Simulation summary

Q: What does DFT (r2SCAN) give for the (116) surface plane of TaNi₇P₂ (#139) (no spin)?
A: The work function is 5.0 eV.

Q: What does DFT (r2SCAN) give for the (12-32) surface of Cu3RuO6 (R-3)?
A: The work function is 5.9 eV.

Q: What does DFT-PBEsol give for the (221) surface of Ti3Ge2 (P4/mbm)?
A: The work function is 4.3 eV.

Task: estimate the DFT (r2SCAN) result for the (110) surface plane of ZrCuSiP (#129).
Answer: work function 4.2 eV

Q: What does DFT (r2SCAN) give for the (101̄0) surface plane of NbAl₂ (#194)?
A: The work function is 4.4 eV.

Task: estimate the r2SCAN+rVV10 result for the (001) surface of LaTh4N5 (I4/m).
Answer: work function 2.5 eV

Task: estimate the DFT (r2SCAN) result for the (110) surface plane of La₃Ni₃Sn₄ (#220) (no spin).
Answer: work function 3.5 eV

Q: What does DFT (r2SCAN) give for the (210) surface plane of ZrNiSi (#62) (no spin)?
A: The work function is 4.2 eV.

Q: What does DFT (r2SCAN) give for the (112) surface plane of CaCuZnGe₂ (#119)?
A: The work function is 4.3 eV.

Q: What does r2SCAN+rVV10 give for the (101̄2) surface plane of Sc₁₀Ge₃Sb₃ (#189)?
A: The work function is 3.7 eV.

Q: What does DFT (r2SCAN) give for the (110) surface plane of MgZnSn (#216)?
A: The work function is 4.2 eV.

Task: estimate the r2SCAN+rVV10 result for the (100) surface plane of D8m W₅Si₃.
Answer: work function 4.4 eV

Q: What does r2SCAN+rVV10 give for the (403̄) surface plane of Co₂Ta₄Se₁₃ (#12) (no spin)?
A: The work function is 5.0 eV.

Q: What does DFT (r2SCAN) give for the (112̄0) surface plane of Pa₂PtAl₃ (#194)?
A: The work function is 4.0 eV.

Task: estimate the DFT (r2SCAN) result for the (211) surface plane of fluorite-type PtAl₂ (#225).
Answer: work function 4.2 eV

Q: What does DFT (r2SCAN) give for the (110) surface plane of ZrAl₂Ge (#139)?
A: The work function is 4.1 eV.

Q: What does DFT (r2SCAN) give for the (116) surface plane of ThCr2Si2-type SrPd₂Sb₂ (#139)?
A: The work function is 3.9 eV.

Task: estimate the r2SCAN+rVV10 result for the (211) surface plane of Mo₃Zn₂N (#213).
Answer: work function 4.2 eV

Q: What does DFT (r2SCAN) give for the (101̄2) surface plane of B8 AlP?
A: The work function is 4.8 eV.

Q: What does DFT (r2SCAN) give for the (112) surface of ZrNbSb (Pnma)?
A: The work function is 3.9 eV.

Task: estimate the DFT (r2SCAN) result for the (113) surface plane of PrHfPd₆ (#123).
Answer: work function 4.0 eV

Q: What does DFT (r2SCAN) give for the (11-2) surface of Hf5ZrN4 (C2/m)?
A: The work function is 3.2 eV.

Q: What does DFT (r2SCAN) give for the (110) surface of Th3Ni3Sn4 (I-43d) (no spin)?
A: The work function is 3.9 eV.

Q: What does r2SCAN+rVV10 give for the (112̄1) surface plane of ZrTi₂ (#191)?
A: The work function is 3.5 eV.